## ordered CdS0.5Se0.5 [P3m1, no. 156]
optB88-vdW results
remark: doubtful: the differences between the cells may be largely numerical noise or rounding
hole conductivity effective mass (directional harmonic mean): 0.228 m₀

## Sc2InN3 [Immm, no. 71], -3.6% uniaxial strain along [100], other dimensions held
AM05 results
hole conductivity effective mass (directional harmonic mean): 0.544 m₀

## HgGe2Br6 [P-3m1, no. 164]
DFT-LDA results
remark: doubtful
hole conductivity effective mass (directional harmonic mean): 1.361 m₀

## Na3Cr3GeO8 [P2/m, no. 10]
GGA-PBEsol results
hole conductivity effective mass (directional harmonic mean): 3.024 m₀
largest local magnetic moment (spin contribution): 2.725 μB

## MgZnHgTe3 [Imm2]
PBEsol+D3 results
hole conductivity effective mass (directional harmonic mean): 0.164 m₀

## Cd2ZnTe3 [Cm, no. 8], -0.5% uniaxial strain along [001]
GGA-PBE results
hole conductivity effective mass (directional harmonic mean): 0.168 m₀
energy difference ΔE with respect to the unstrained lattice: 0.156 meV per atom
applied uniaxial stress (σ > 0 for tension): -0.216 GPa

## marshite (copper(I) iodide)
r2SCAN+D3(BJ) results
hole conductivity effective mass (directional harmonic mean): 0.479 m₀
experiment: hole mass 1.4 m_e (from emission band temperature shift, exciton-electron collision emission)

## α-GeTe [R3m]
GGA-PBEsol results
hole conductivity effective mass (directional harmonic mean): 0.134 m₀
experiment: hole mass 0.3 m_e (2e+20 carriers per cm³, density-of-states)

## LiLaMo2O8 [I-4]
GGA-PBE results
remark: doubtful
hole conductivity effective mass (directional harmonic mean): 2.263 m₀

## BaCaTi2O6 [P4/mmm, no. 123]
optB88-vdW results
remark: doubtful
hole conductivity effective mass (directional harmonic mean): 1.166 m₀

## gadolinium aluminate [P3m1, no. 156]
DFT-LDA results
hole conductivity effective mass (directional harmonic mean): 1.615 m₀
largest local magnetic moment (spin contribution): 6.763 μB
experiment: GdAlO3 (Pnma): ordered moment 6.1 μB (for Gd, below 0.83 of the Néel temperature, neutron diffraction)

## Zn2GaAl3O8 [Cm], -3% uniaxial strain along [001]
vdW-DF-C09 results
remark: doubtful
hole conductivity effective mass (directional harmonic mean): 1.483 m₀